Simulation summary

At the HSE06 level, a Cl-on-O substitution adjacent to an Y-on-Al substitution (Cl_O–Y_Al) in α-Al2O3 (charge 0, spin 1/2, about C1 symmetry, nucleus: O with 4 Al at 1.86 to 1.99 Å, 3.13 Å from the atom with the most spin) (remark: this charge is never the stable one) shows a ¹⁷O A-tensor eigenvalue of smallest magnitude of -46.6 MHz, a ¹⁷O HFC principal value A_ii (second largest in magnitude) of -46.9 MHz, an oxygen-17 hyperfine interaction tensor eigenvalue farthest from zero of -53.5 MHz and a core-polarization contribution to the ¹⁷O isotropic hyperfine coupling constant of 0.73 MHz.

At the HSE06 level, Lu on Hf's site next to Ti on Hf's site in monoclinic HfO2 [P21/c] (charge +1, spin 1, about C1 symmetry, nucleus: O with 2 Hf at 2.00 to 2.13 Å and 1 Lu at 2.14 Å, 5.24 Å from the atom with the most spin) shows a ¹⁷O A-tensor eigenvalue of smallest magnitude of -0.54 MHz, a ¹⁷O HFC principal value A_ii (second largest in magnitude) of -1.01 MHz, an oxygen-17 hyperfine interaction tensor eigenvalue farthest from zero of -12.8 MHz and a core-polarization contribution to the ¹⁷O isotropic hyperfine coupling constant of 3.42 MHz.

At the HSE06 level, an Al-on-Zr substitution adjacent to H at an interstitial site (Al_Zr–H_i) in ordered Hf0.5Zr0.5O2 [Pc] (polar orthorhombic phase, Hf and Zr in alternate (001) planes, charge +1, spin 1/2, about C1 symmetry, nucleus: O with 2 Zr at 2.09 to 2.21 Å, 1 Hf at 2.19 Å and 1 O at 2.28 Å, 2.28 Å from the atom with the most spin) (remark: a lower, rearranged state exists) shows a ¹⁷O A-tensor eigenvalue of smallest magnitude of 0.24 MHz, a ¹⁷O HFC principal value A_ii (second largest in magnitude) of -0.91 MHz, an oxygen-17 hyperfine interaction tensor eigenvalue farthest from zero of -165 MHz and a core-polarization contribution to the ¹⁷O isotropic hyperfine coupling constant of 47.3 MHz.

According to HSE06, Li on Ga's site next to interstitial H in beta-Ga2O3 [C2/m] (charge 0, spin 1/2, on the Ga site with 4 O at a mean 1.84 Å, about C1 symmetry, nucleus: O with 3 Ga at 1.85 to 2.00 Å, 2.5 Å from the atom with the most spin) has a ¹⁷O A-tensor eigenvalue of smallest magnitude of -10.0 MHz, a ¹⁷O HFC principal value A_ii (second largest in magnitude) of -10.1 MHz, an oxygen-17 hyperfine interaction tensor eigenvalue farthest from zero of -81.3 MHz and a core-polarization contribution to the ¹⁷O isotropic hyperfine coupling constant of 20.1 MHz.

According to HSE06, a Pd-on-Ti substitution (Pd_Ti) in rutile TiO2 [P4_2/mnm] (charge -1, spin 1/2, about D2h symmetry, nucleus: O with 2 Ti at 1.86 to 1.87 Å and 1 Pd at 2.11 Å, 2.11 Å from the atom with the most spin, mean of 2 alike) has a ¹⁷O A-tensor eigenvalue of smallest magnitude of -84.6 MHz, a ¹⁷O HFC principal value A_ii (second largest in magnitude) of -84.9 MHz, an oxygen-17 hyperfine interaction tensor eigenvalue farthest from zero of -115 MHz and a core-polarization contribution to the ¹⁷O isotropic hyperfine coupling constant of 7.25 MHz.

According to HSE06, a Cu-on-Zn substitution adjacent to a vacant O site (Cu_Zn–Va_O) in wurtzite ZnO (charge 0, spin 1/2, about Cs symmetry, nucleus: O with 1 Cu at 1.95 Å and 3 Zn at 1.97 to 2.00 Å, 1.95 Å from the atom with the most spin, mean of 2 alike) (remark: this charge is never the stable one) has a ¹⁷O A-tensor eigenvalue of smallest magnitude of -4.48 MHz, a ¹⁷O HFC principal value A_ii (second largest in magnitude) of -5.11 MHz, an oxygen-17 hyperfine interaction tensor eigenvalue farthest from zero of -32.7 MHz and a core-polarization contribution to the ¹⁷O isotropic hyperfine coupling constant of 7.19 MHz.

According to HSE06, a C-on-Si substitution adjacent to Li at an interstitial site (C_Si–Li_i) in quartz (SiO2) [P3_221] (charge 0, spin 1/2, about C1 symmetry, nucleus: O with 1 C at 1.32 Å and 1 Si at 1.61 Å, 1.32 Å from the atom with the most spin) has a ¹⁷O A-tensor eigenvalue of smallest magnitude of -36.0 MHz, a ¹⁷O HFC principal value A_ii (second largest in magnitude) of -36.9 MHz, an oxygen-17 hyperfine interaction tensor eigenvalue farthest from zero of -85.9 MHz and a core-polarization contribution to the ¹⁷O isotropic hyperfine coupling constant of 11.2 MHz.

According to HSE06, a Nb-on-Zr substitution adjacent to H at an interstitial site (Nb_Zr–H_i) in monoclinic ZrO2 (charge -1, spin 1/2, about C1 symmetry, nucleus: O with 2 Zr at 2.02 to 2.10 Å, 1 Nb at 2.10 Å and 1 H at 2.13 Å, 2.1 Å from the atom with the most spin) has a ¹⁷O A-tensor eigenvalue of smallest magnitude of -4.40 MHz, a ¹⁷O HFC principal value A_ii (second largest in magnitude) of 5.93 MHz, an oxygen-17 hyperfine interaction tensor eigenvalue farthest from zero of 7.82 MHz and a core-polarization contribution to the ¹⁷O isotropic hyperfine coupling constant of 1.30 MHz.